DFT results

Compound & Space group & Functional & dE_g/dP [meV/GPa] & Calculated derivative of the band gap with respect to ln V [eV] & Calculated V(∂E$_g$^dir/∂V) [eV] & d(log moment)/d(log volume) & Inverse volume compressibility [GPa] \\
\hline
VYO$_3$ & #14 & r2SCAN+U & -5.0 & 1.00 & 0.78 & 0.27 & 198 \\